DFT results

Calculations on one Cl2 molecule in porous organosilicate glass (SiCOH) with two methyl groups to three Si (modelled as Si27C18O45H54) with transition-state theory on r2SCAN on r2SCAN+rVV10 geometries (remark: not checked against measurements; the glass is a bond-switching model; for the intact gas, which may also react with the glass; uncertain by an order of magnitude or more; a real film may be far more permeable; in some cells what the saddle joins is unconfirmed, or one of the path's saddles is unconfirmed, so the barrier may be too low, or the top is approximate, as no saddle converged, or a lower path may be missing, or the barrier is only a lower bound for its path) yield a log10 permeability in mol/(m s Pa) at 200 °C (dilute-gas limit, median of 5 cells) of -14.1 and a log10 permeability in mol/(m s Pa) at 400 °C (dilute-gas limit, median of 5 cells) of -14.1.
Calculations on the reaction La-O + H2O → La-OH + H-O of one molecule with one La-O bond in amorphous-phase La2Si2O7 (typical-bond average, N = 3) with PBE0-D3(BJ) on r2SCAN+rVV10 geometries (remark: barely checked against measurements; a learned potential made the glass; probably about 0.2 eV too low, to judge by coupled cluster on molecules; the search is unsure in glasses with a metal; many such bonds gave no path; at some sites the attacked bond doesn't fully break; at some sites a higher saddle may lie on the way) yield a TS energy (relative to the isolated molecule and bare glass) of 0.25 eV.
With DD-PBE0 on HSE06 geometries, we obtain for the aluminum self-interstitial in corundum (aluminum oxide) (charge +2, spin 1/2, about C3 symmetry, nucleus: Al with 6 O at 1.91 to 1.99 Å and 1 Al at 2.25 Å, part of the defect, 2.25 Å from the atom with the most spin) (remark: this charge is never the stable one) an aluminum-27 nuclear quadrupole coupling eQV_zz/h of -13.0 MHz and a N↑ − N↓ in the atom's Voronoi cell of 0.201 electrons.
Calculations on a substitutional phosphorus impurity at the silicon site neighboring the oxygen interstitial in 4H-silicon carbide (space group P6_3mc, #186) (4H polytype, charge 0, spin 1/2, on the hexagonal site of Si, about Cs symmetry, nucleus: C with 1 P at 1.81 Å and 3 Si at 1.90 Å, 1.81 Å from the atom with the most spin, mean of 2 alike) with DD-PBE0 on HSE06 geometries (remark: this charge is never the stable one) yield a carbon-13 contact hyperfine coupling of 55.3 MHz, a b(¹³C) (where A∥ = a + 2b) of 3.24 MHz and a N↑ − N↓ in the atom's Voronoi cell of 0.054 electrons.
Calculations on the gas-phase reaction SiF(OH)3 → SiF(OH)2 + OH with a collision-limit estimate on PBE0-D3(BJ) (remark: not checked against measurements) yield a common logarithm of an upper bound on the high-pressure-limit rate constant in s⁻¹ at 200 °C of -42.2, a common logarithm of an upper bound on the high-pressure-limit rate constant in s⁻¹ at 300 °C of -31.6 and a common logarithm of an upper bound on the high-pressure-limit rate constant in s⁻¹ at 400 °C of -24.2.
Calculations on an O vacancy in amorphous In-Ga-Zn oxide (In:Ga:Zn = 3:1:1) (168-atom sample no. 3, Fermi level at the conduction band minimum, against ½O2) with HSE06 (relaxed in HSE06) (remark: a learned potential made the glass; not checked against measurements; the highest saddle's energy is only estimated) yield an E_form,min + E_mig (long-range), charge +2 of 3.28 eV.
With G₀W₀@r2SCAN, we obtain for free-standing monolayer WSi2N4 a calculated energy band gap of 3.07 eV.
Calculations on AlN (wurtzite), Gd content 33.3% of cation sites ((0001) film, εxx = εyy = -2%, single SQS cell (Al32Gd16N48)) with r2SCAN+rVV10 (remark: this method missed its lab check) yield an ε∞ (E ⊥ c) of 5.46 and an ε∞ parallel to c of 5.50.
Calculations on e + OsO3 → O + OsO2+ + 2e (dissociative ionization, gas phase) with CCSD(T)//ωB97X-D3(BJ) (remark: not checked against measurements; some of this molecule's thresholds have a large triples correction) yield a thermochemical threshold at 0 K of 16.06 eV.
With rev-vdW-DF2, we obtain for the bond scission of adsorbed Nb(CH3O)2 that gives Nb(CH3O)* and CH3O* on the Si-terminated (10-12) surface of NbSi2 (remark: the saddle has no imaginary mode on a rigid slab) a r(Nb···O) of the scissile bond in the transition structure of 2.99 Å, a net adsorbate charge at the transition state from Bader analysis of -0.04 e and a zero-point energy correction to the forward activation energy of -0.01 eV.
Calculations on the reaction Ru(dmbd)(CO)3 → Ru(dmbd)(CO)2* + CO (Ru(dmbd)(CO)3 = tricarbonyl(2,3-dimethylbutadiene)ruthenium) on amorphous TiO2 surface with an OH density of 4.1 nm⁻² (slab cell with a surface area of 1.46 nm²) with r2SCAN+rVV10 (remark: one patch of a glass that a learned potential made) yield a Bader net atomic charge of the reacting O at the saddle point of -1.16 e, a Bader net atomic charge of the reacting Ru at the saddle point of 0.89 e and a Bader net atomic charge of the reacting C at the saddle point of 1.09 e.
With ωB97M-V/SMD//B3LYP-D4 with 12 explicit outer waters, we obtain for [La(OH)(H2O)7]2+ (solvent: water) (dodecahedral, S = 0) an average total charge on the outer waters (IAO analysis) of 0.32 e.
With r2SCAN+rVV10, we obtain for a substitutional bismuth impurity at the molybdenum site in molybdenite (molybdenum disulphide) (space group P6_3/mmc, #194) (remark: the spin is unsure) a number of unpaired electrons in the +1 charge state of 0.0, a number of unpaired electrons in the 0 charge state of 1, a number of unpaired electrons in the -2 charge state of 1, a number of unpaired electrons in the -3 charge state of 0.0, a Bi site-projected magnetic moment inside the PAW augmentation sphere, defect charge 0 of 0.02 μB and a Bi site-projected magnetic moment inside the PAW augmentation sphere, defect charge -2 of 0.01 μB.
With ωB97M-V/SMD//B3LYP-D4 with 12 explicit outer waters plus a DLPNO-CCSD(T) correction found without them, we obtain for the aqueous equilibrium [ReO2(O2)(OH)(H2O)] + H2O2 ⇌ [ReO3(HO2)(H2O2)(H2O)] (ligand, in any protonation state: peroxide) (remark: not checked against measurements, and ωB97M-V/SMD's mean absolute error on binding constants is 1.8 log units; a species may have a lower form; a species often fell apart among outer waters) a base-10 logarithm of the equilibrium constant at 25 °C of 2.0.
With B3LYP-D4/C-PCM with no outer waters, we obtain for aqueous-phase C3H6NO2S⁻ (singlet, protonated at thiol S; ligand, in any protonation state: L-cysteinate) a highest harmonic vibrational frequency of 3554 1/cm.
With transition-state theory on rev-vdW-DF2//r2SCAN+rVV10 (no better than guessing on published processes), we obtain for the initial uptake of MoCl5 after the inhibitor pyrrole (100 Pa; a full layer wherever it stays) on pristine W(110) compared with an amorphous Si3N4 surface carrying 4.3 NH2 and 4.3 NH groups per nm² (precursor pressure of 10 Pa) (remark: this method missed its lab check on sticking probabilities; first steps on ideal surfaces, not a film's selectivity; one patch of a glass that a learned potential made; the slab has a lower form; this approach missed its lab check on selectivity; uptake on Si3N4 is rough; uptake on W(110) is rough) a log10(R_W(110)/R_Si3N4) for uptake at 250 °C of 0.0.
With PBE0-D3(BJ)//ωB97X-D3(BJ), we obtain for the gas-phase dissociation ZrCl3(NHMe) → ZrCl3 + NHMe (remark: not checked against measurements) a bond dissociation energy at 0 K of 3.94 eV.
Calculations on bis(ethylbenzene)molybdenum adsorbed on a full inhibitor layer of trimethoxy(propyl)silane (bound by Si(nPr)(OMe)3 + H* → SiC5H13O2* + CH4O; 2.8 per nm²) on amorphous SiO2 surface with an OH density of 4.1 nm⁻² (10 Pa gas pressure, 1.45 nm² cell) with transition-state theory on rev-vdW-DF2//r2SCAN+rVV10 (remark: not checked against measurements; one patch of a glass that a learned potential made; the slab has a lower form; with estimated vibrations) yield a log10 of the equilibrium fractional coverage by the intact molecule at 250 °C, ignoring reactions of -9.4.
With LDA, we obtain for the tetragonal P42/nmc phase of Hf0.5Zr0.5O2 with Al (3.12% of cation sites) and Y (3.12% of cation sites), charge-balanced by vacancies on 1.56% of the O sublattice (fully relaxed, single Hf15Zr15AlYO63 SQS) (remark: not checked against measurements) a pseudocubic short-axis length of 5.019 Å, an intermediate pseudocubic lattice parameter of 5.025 Å and a longest pseudocubic lattice constant of 5.096 Å.
With r2SCAN-D4//ωB97X-D3(BJ), we obtain for the gas-phase dissociative ionization e⁻ + BMe2(OEt) → BMe(OEt)⁺ + CH3 + 2 e⁻ (remark: not checked against measurements) a thermochemical threshold at 0 K of 9.72 eV.
Calculations on e + Co(CO)(NO)(OH2) → NO + Co(CO)(OH2)+ + 2e (dissociative ionization, gas phase) with ωB97M-V//ωB97X-D3(BJ) (remark: not checked against measurements; unsure, as CCSD(T) disagrees; spin-contaminated) yield a thermochemical threshold at 0 K of 7.45 eV.
With RPBE//rev-vdW-DF2, we obtain for CH3C(CH2)CH3 adsorbed on Al-terminated θ-CuAl2(001) (remark: the same calculation in rev-vdW-DF2 missed its lab check) an adsorption energy E_ads (negative = bound) of -0.12 eV and a formation energy ΔEf with respect to gaseous CH4 and H2 of 3.56 eV.
Calculations on an isolated pair of neutral He and Rh atoms (lowest electronic state found, spin-unrestricted) with scalar-relativistic LDA (remark: unlike r2SCAN's) yield an excess of α over β electrons at an interatomic distance of 2 Å of 1, an excess of α over β electrons at an interatomic distance of 2.2 Å of 1, an excess of α over β electrons at an interatomic distance of 2.4 Å of 1, an excess of α over β electrons at an interatomic distance of 2.6 Å of 1 and an excess of α over β electrons at an interatomic distance of 2.8 Å of 1.
With r2SCAN ΔSCF on r2SCAN+rVV10 geometries, we obtain for a C atom (in CH3Zn; bonded to 3 H and Zn) of reacted ZnMe2 (split into CH3Zn (on Cu) and CH3 (on Cu)) on bare Cu(111) slab (adsorbate coverage of 1.14 per nm²) (remark: its lab check passed, but had no case like this; other products may be lower; the hole is probably overscreened in this small cell) a C 1s binding energy (referenced to the Fermi level, calibrated to one measured line) of 283.10 eV.